{"compound": "Pt3Ag(11-20)", "space_group": "R-3m, No. 166", "system": "5.5 Å film", "method": "PBEsol", "WF [eV]": 5.21}
{"compound": "Mn2As(110)", "space_group": "F-43m, No. 216", "system": "7.7 Å film", "method": "PBEsol", "remark": "doubtful", "WF [eV]": 4.47}
{"compound": "ScAuIn", "system": "(11-20) surface slab, about 9 Å thick", "method": "PBEsol", "WF [eV]": 4.36}
{"compound": "PtCoGe", "system": "(010) surface slab, about 9 Å thick (on the ordered crystal's own axes), with Ir for the outermost Co", "method": "HISS", "WF [eV]": 5.13}
{"compound": "Fe2ZnAl(100)", "space_group": "I-4m2, No. 119", "system": "7.2 Å film", "method": "HSE06", "WF [eV]": 4.23}
{"compound": "Y2FeCo3(10-10)", "space_group": "P63/mmc, No. 194", "system": "13.2 Å film", "method": "PBEsol", "WF [eV]": 2.92}
{"compound": "ordered Ba2Si0.5Ge0.5(11-20)", "space_group": "R-3m, No. 166", "system": "11.1 Å film", "method": "PBEsol", "WF [eV]": 2.40}
{"compound": "ScZrZn2(110)", "space_group": "Fm-3m, No. 225", "system": "7.0 Å film", "method": "HSE06", "WF [eV]": 4.09}
{"compound": "NbV5(10-10)", "space_group": "P-3m1, No. 164", "system": "14.8 Å film", "method": "r²SCAN", "WF [eV]": 3.87}
{"compound": "Ta2AgAl3(10-10)", "space_group": "P63/mmc, No. 194", "system": "4.5 Å film", "method": "r2SCAN+SOC", "WF [eV]": 4.41}
{"compound": "CdI2", "system": "neutral I vacancy in a sheet, 36-atom cell", "method": "HSE06", "WF [eV]": 3.71}
{"compound": "TaSnSSe3", "system": "Bi substituting for Se (next to 1 Sn and 2 Ta) in a sheet, 16.7% Bi", "method": "WC", "remark": "doubtful", "WF [eV]": 4.96}
{"compound": "CaPd2Sn(100)", "space_group": "Pna21, No. 33", "system": "3.7 Å film", "method": "r²SCAN", "WF [eV]": 3.29}
{"compound": "Sr2Ag", "system": "(101) film, about 10 Å thick", "method": "r²SCAN", "WF [eV]": 2.55}
{"compound": "La3Ir3Ga2(110)", "space_group": "Cmcm, No. 63", "system": "7.8 Å film", "method": "mBEEF", "WF [eV]": 2.70}
{"compound": "Ti5MnRh4(110)", "space_group": "P4/mmm, No. 123", "system": "4.2 Å film", "method": "r²SCAN", "WF [eV]": 4.25}
{"compound": "Sc5SiS5(100)", "space_group": "C2/m, No. 12", "system": "11.0 Å film", "method": "PBEsol", "WF [eV]": 3.83}
{"compound": "ordered Zr0.25Ti0.75Te2", "system": "I replacing Te (next to 3 Ti) in a sheet, 1 in 24", "method": "r2SCAN+rVV10", "remark": "doubtful", "WF [eV]": 4.86}
{"compound": "HfIr8(100)", "space_group": "I4/mmm, No. 139", "system": "8.2 Å film", "method": "PBEsol", "WF [eV]": 4.95}
{"compound": "Mo2O3", "system": "(10-11) surface slab, about 10 Å thick", "method": "PBEsol", "WF [eV]": 3.97}
{"compound": "Ti4IrRh(101)", "space_group": "P4/mmm, No. 123", "system": "11.6 Å film", "method": "LDA", "WF [eV]": 3.56}
{"compound": "Pd6Ge2As(10-10)", "space_group": "P-62m, No. 189", "system": "11.9 Å film", "method": "r2SCAN+rVV10", "WF [eV]": 4.76}
{"compound": "ZrSnS2Te2", "space_group": "Pm, No. 6", "system": "two-dimensional crystal, 3 layers", "method": "rVV10", "remark": "doubtful", "WF [eV]": 5.67}
{"compound": "Co2PtCu2(110)", "space_group": "Immm, No. 71", "system": "8.4 Å film", "method": "r²SCAN", "WF [eV]": 5.05}
{"compound": "Sn5BiSe6", "space_group": "C2/m", "system": "(010) surface, 18.6 Å film", "method": "PBEsol", "WF [eV]": 3.96}
{"compound": "Zr2Ta2WC5", "space_group": "C2/m", "system": "(100) surface, 18.4 Å film", "method": "r2SCAN+SOC", "WF [eV]": 4.27}
{"compound": "V2PdAgS4(11-20)", "space_group": "P-3m1, No. 164", "system": "4.7 Å film", "method": "HSE06", "WF [eV]": 4.84}
{"compound": "Ca2Zn3Ge(110)", "space_group": "Pmc21, No. 26", "system": "7.6 Å film", "method": "BEEF-vdW", "WF [eV]": 4.33}
{"compound": "AlAsO4(100)", "space_group": "P21, No. 4", "system": "8.9 Å film", "method": "AM05", "remark": "doubtful: a missing or small moment may come from starting with too little spin, or none", "WF [eV]": 7.16}
{"compound": "Ta4NbW", "space_group": "P4/mmm", "system": "(110) surface, 9.2 Å film", "method": "r²SCAN", "WF [eV]": 4.80}
{"compound": "BaCaZnIn(110)", "space_group": "F-43m, No. 216", "system": "5.5 Å film", "method": "HSE06", "WF [eV]": 2.52}
{"compound": "AgCuS6", "space_group": "C2/m, No. 12", "system": "two-dimensional crystal, 1 layer", "method": "rVV10", "WF [eV]": 5.23}